Computed values

Compound & Case & Functional & Remark & ⁶⁹Ga isotropic hyperfine coupling [MHz] & ⁶⁹Ga anisotropic hyperfine parameter b (A∥ = a + 2b) [MHz] \\
\hline
GaN & Ga-site Al adjacent to Ga-site Li (Al$_\text{Ga}$–Li$_\text{Ga}$), charge -1, spin 1/2, about C1 symmetry, nucleus: Ga with 4 N at 1.93 to 1.96 Å, 1.94 Å from the atom with the most spin, the higher in isotropic coupling's size of 2 such & HSE06 & the isotropic part lacks core polarization & -93.3 & 0.37 \\